Computed values

Q: What does DFT-PBE give for TiZrSr2O6 (#99)?
A: The computed E_gap is 2.0 eV.

Task: estimate the PBE+D3(BJ) result for AlGaN2 (#156) (+1% biaxial strain in the (0001) plane, other dimensions held).
Answer: computed minimum direct band gap 2.801 eV

Q: What does WC give for BaSrHfTiO6 (Pmmm) (-3% uniaxial strain along [001])?
A: The computed E_gap is 2.3 eV.

Task: estimate the PET-OMat-S (machine-learned potential) result for GaBAsSb (#25).
Answer: G_VRH 40.02 GPa, VRH Young's modulus 101.5 GPa, VRH Poisson's ratio 0.269, Vickers hardness (empirical model) 6.043 GPa, longitudinal acoustic velocity (polycrystalline average) 4.819 km/s and transverse acoustic velocity vT in polycrystalline form 2.711 km/s

Q: What does PET-OMat-S (machine-learned potential) give for TiZrGe2 (#31)?
A: The bulk modulus is 123 GPa.

Q: What does DFT-PBE give for TmNi4P2 (P42/mnm)?
A: The E_f is -0.8 eV/atom.

Task: estimate the HSE06@PBE result for Sn3GeO8 (I-42m).
Answer: computed minimum direct band gap 2.741 eV

Task: estimate the DFT-PBEsol result for AlGa2N3 (#8).
Answer: volume 11 Å³ per atom